Calculated properties

PBE0-1/3 gives Cl2PdSe6 [P21/c, #14] a theoretical largest eigenvalue gap in the neighborhood of the Fermi level of 3.155 eV and a theoretical energy gap between occupied and unoccupied states of 3.155 eV. BEEF-vdW gives the C3Cr2Ta2(001) surface [C2/m, #12] (9.7-Å-thick slab) a work function of 4.46 eV. DFT-PBEsol predicts that Al3C3Ga [Pm, #6] (remark: doubtful: it relaxed to a cell whose proportions differ from the given one's by over 8%) has a strong-absorption edge at α = 10 × 10⁴ cm⁻¹ of 3.160 eV, a reflectance at 589 nm of 28.63 %, a n(589 nm) of 3.302, an optical constant k at λ = 589 nm of 0.017, a n(193 nm) of 2.409 and an optical constant k at λ = 193 nm of 2.174. PET-MAD-S 1.6 (machine-learned potential) predicts that a neutral As vacancy (next to 1 Al and 3 Ga) in Ga4AlAs3Sb2 [Cm] (30-atom cell, from the pure elements) has an E_f of 3.71 eV. DFT (LDA) gives a neutral Si vacancy (site 1 of 3) in Si4GeSn3 [Amm2] (32-atom cell, from the pure elements) (remark: doubtful: it includes the strain energy of another functional's geometry) an E_f of 1.45 eV. hybrid DFT (HSE06) predicts that LaAlTa2O8 [P2] has a CBM effective mass of 2.92 m₀. BLYP gives the CoSiV(001) surface [Pnma, #62] (6.8-Å-thick slab) a work function of 3.78 eV. HISS predicts that FeRu2B3 [R32] has a cell volume per atom of 9.1 Å³ per atom. DFT-PBEsol predicts that Al_Fe (12-fold site) in Fe2Ge [P-62m, #189] (1/18 substitution) has a substitution energy of 0.40 eV. PBEsol+D3 predicts that neutral V_Na (next to 4 Bi, 1 Cs and 6 Na) in Bi2CsNa5 [P3m1, #156] (supercell of 32 atoms) (remark: doubtful) has a cell spin magnetic moment of 0.000 μB and a largest atomic spin magnetic moment of 0.000 μB. hybrid DFT (HSE06) gives neutral V_Ge (site 2 of 3) in Ge7Ir5 [I4mm, #107] (supercell of 36 atoms, under germanium-rich conditions) (remark: doubtful: it includes the strain energy of another functional's geometry) an E_f of 2.41 eV. vdW-DF3-opt2 gives the Pd2Te(001) surface [I4/mmm, #139] (16.5-Å-thick slab) a specific surface energy of 1.41 J m⁻².